{"formula": "BiAuSr", "sg": "I41md, no. 109", "xc": "r²SCAN+SOC", "calculated band-gap energy [eV]": 0.0}
{"formula": "Co2WAl3", "sg": "P-4m2", "xc": "DFT-HSE06", "average DOS within approximately ±0.2 eV of the Fermi level [states/eV per atom]": 0.603}
{"formula": "TiCoNi2Ge2", "sg": "P4mm", "case": "on the lattice of TiPdNi2Ge2", "xc": "PET-OMat-S (machine-learned potential)", "G_Hill [GPa]": 34.32, "Hill-averaged Young's modulus [GPa]": 93.78, "c11 [GPa]": 142.3, "c12 [GPa]": 103.3, "c13 [GPa]": 94.31, "c33 [GPa]": 190.9}
{"formula": "Cd2Zn2S3Se", "sg": "Pmm2, no. 25", "xc": "CAM-B3LYP", "calculated min. direct gap [eV]": 4.920, "median photon energy hν for optical transitions [eV]": 9.690}
{"formula": "Al2CuRu", "sg": "P4/mmm, no. 123", "xc": "HSEsol", "average DOS within approximately ±0.2 eV of the Fermi level [states/eV per atom]": 0.200, "Fermi-surface average of vF [10⁵ m/s]": 9.852}
{"formula": "Pt2Nb2Se5Te3", "sg": "P3m1, no. 156", "xc": "HSE12s", "calculated band-gap energy [eV]": 0.0}
{"formula": "δ-GaSe", "case": "-2.4% axial strain in the [1-100] direction", "xc": "rev-vdW-DF2", "strain-induced change in total energy [meV per atom]": 3.959, "uniaxial stress (tension positive) [GPa]": -2.043}
{"formula": "NbYO4", "sg": "P-4m2, no. 115", "xc": "RPA@r²SCAN", "formation enthalpy [eV atom⁻¹]": -3.2}
{"formula": "Cd2SSe", "sg": "P3m1, no. 156", "xc": "HSE06@PBE", "calculated min. direct gap [eV]": 1.505}
{"formula": "C12H8O4S4", "sg": "C2221, no. 20", "case": "-1.2% isotropic strain within the (001) plane", "xc": "r²SCAN+D3(BJ)", "calculated min. direct gap [eV]": 1.716}
{"formula": "Sn2MgBaO6", "sg": "R3, no. 146", "xc": "MACE-MPA-0 (machine-learned potential)", "remark": "without LO-TO splitting", "highest phonon wavenumber at q = 0 (without LO–TO splitting) [1/cm]": 620}
{"formula": "SnAu3", "sg": "Fm-3m, no. 225", "xc": "RPA@r²SCAN", "remark": "doubtful: it includes the strain energy of another functional's geometry", "formation enthalpy [eV atom⁻¹]": 0.0}